{"formula": "tetragonal FeGaTi", "sg": "No. 107", "xc": "DFT-PBEsol", "polycrystalline longitudinal sound velocity [km s⁻¹]": 5.914, "polycrystalline shear wave velocity [km s⁻¹]": 3.094, "Debye temperature from elastic constants [K]": 435.6}
{"formula": "Zr3Mo5", "sg": "Im-3m", "xc": "SevenNet-l3i5 (machine-learned potential)", "polycrystalline longitudinal sound velocity [km s⁻¹]": 4.996, "polycrystalline shear wave velocity [km s⁻¹]": 1.779, "Debye temperature from elastic constants [K]": 229.7}